First-principles data

crystal  space group  method  bulk elastic modulus [GPa]
Ga2B2N2SbAs  Pm  MACE-MPA-0 (machine-learned potential)  84